Simulation summary

The etch step (*O)2SiF2 + CHF3(g) → (*O)SiF3 + *OCHF2 (CHF3 breaking the Si-O back bond; once the site has reacted with 1 HF) on α-cristobalite SiO$_{2}$(101) at a single-silanol coverage of 4.9 groups/nm² (lateral cell size: 1.63 nm²) was studied in r2SCAN+rVV10 (remark: charges from the smooth valence density), where its Bader charge of the reacting Si atom at the transition state equals 3.29 e, its Bader charge of the reacting O atom at the transition state equals -1.54 e, its Bader charge of the reacting C atom at the transition state equals 1.65 e and its Bader charge of the reacting F atom at the transition state equals -0.83 e. Within r2SCAN+rVV10, the reaction C5H7O2* + H2 → Hacac + H* at a full inhibitor layer of acetylacetone (enol) (bound by Hacac + NH2* → C5H7O2* + NH3; 3.4 per nm²) on a-Si$_{3}$N$_{4}$ with 4.3 NH$_{2}$/nm² and 4.3 NH/nm² (1.16 nm² periodic slab model) (remark: one patch of a glass that a learned potential made; the slab has a lower form) is found to have a Bader charge of the reacting Si atom at the transition state of 3.20 e.